Al substituting for Co at the coincidence interface of Si-terminated CoSi2(111) with N-terminated WC-type TaN(0001), one solute atom per 0.86 nm², matched at 7:12 surface cells, rotated by 10.9°, TaN strained by -2.2% and -2.2%
functional: r²SCAN
remark: not checked against measurements; an idealized interface, with no sites tried inside the TaN; a lower structure may exist; the clean interface may be only metastable
segregation energy at the most stable site, relative to a substitutional site in bulk CoSi₂ (negative = favorable segregation): -2.28 eV